DFT results

| Compound | Space group | Case | Functional | Result |
|---|---|---|---|---|
| wurtz-stannite ZnCu2SiS4 | - | - | PBEsol | lowest zone-center optical phonon frequency (negative if imaginary) 63.11 cm^-1 |
| ordered ScSi0.5Ge0.5Se3 | R3 | -1.5% biaxial strain in the (0001) plane | HSE06+D3(BJ) | volume 22.7 A^3/atom |
| NaBaBi | F-43m | - | PET-OMat-S (machine-learned potential) | Voigt–Reuss–Hill shear modulus 7.83 GPa; VRH Young's modulus 20.72 GPa; C11 33.74 GPa; C12 12.52 GPa; C44 6.38 GPa; VRH Poisson's ratio 0.324 |
| Zr3S5Se | R3 | - | rVV10 | lowest zone-center optical phonon frequency (negative if imaginary) 59.36 cm^-1 |